Calculated properties

InGaZnO4, recoiling O atom, layered, Ga/Zn-ordered structure, axes b < a < c, bonded to 3 In and 1 Zn, 182-atom cell at 0 K, kicked about 3° off [-100], 30° from pointing at a bonded neighbour, on a line that passes 1.1 Å from the In atom 1.9 Å ahead, one trajectory after a recoil of 17.2 eV; r²SCAN molecular dynamics (remark: may be off, as a trajectory didn't conserve energy well); displacement of the primary knock-on atom from its lattice site at 28.41 fs: 2.29 Å; displacement of the primary knock-on atom from its lattice site at 42.45 fs: 2.68 Å; displacement of the primary knock-on atom from its lattice site at 62.72 fs: 2.72 Å